Task: estimate the r2SCAN result for Ga7AlP3As5 (space group Cm).
Answer: length of lattice vector a 13.10 Å, b 3.953 Å and length of lattice vector c 13.68 Å

Task: estimate the rMS-RPBEl result for the (010) face of orthorhombic Pd5 Rh1 (space group Cmmm) (d_slab = 5.8 Å).
Answer: calculated electronic band gap 0.00 eV

Task: estimate the PBEsol result for monoclinic As2 Ca1 Pd1 (space group P2_1/m).
Answer: D(E) averaged from about 0.4 eV below to about 0.4 eV above EF 0.343 states/eV per atom

Task: estimate the LDA result for a neutral Zr-on-Cu antisite in Zr3CuAl3Si2 (space group P31m) (54-atom cell, from the pure elements) (remark: doubtful: it includes the strain energy of another functional's geometry).
Answer: E_f 2.86 eV

Task: estimate the r²SCAN+rVV10 result for substitutional niobium on the germanium site in chalcopyrite-type ZGP (1 out of 8).
Answer: total spin moment per cell 1 μ_B and maximum site-projected spin moment 0.562 μ_B

Task: estimate the HSE12 result for the (10-10) face of hexagonal Ir1 Lu1 Sn1 (space group P-62m) (d_slab = 19.3 Å) (remark: doubtful: it includes the strain energy of another functional's geometry).
Answer: γ_surf 1.60 J m⁻²

Task: estimate the mBEEF result for rhombohedral S4 Se3 Zn7 (space group R3m) (remark: doubtful: it includes the strain energy of another functional's geometry).
Answer: formation energy -0.81 eV per atom

Task: estimate the r2SCAN result for Ag4Al2Ga (space group Pm).
Answer: D(E) averaged from about 0.4 eV below to about 0.4 eV above EF 0.271 states/eV per atom and mixing energy relative to Ag4Al3 and Ag4Ga3 in the R3m structure 2.089 meV atom⁻¹